{"compound": "RuCl₄(ads) → RuCl₃(ads) + Cl(ads) on Ru(0001) at a C₂H₅ precoverage of 4.9 nm⁻²", "system": "lateral cell area: 1.02 nm²", "method": "RPBE//rev-vdW-DF2", "remark": "the layer has a lower arrangement that the search missed; the barrier may be too high, as the path starts above the reactants' lowest state; the layer rearranges into a higher form than its reference, and a lower one may exist; the search may have missed a lower arrangement of the layer; any barrier to entering the layer is left out", "E_TS − E(gas-phase reactant) [eV]": -0.28}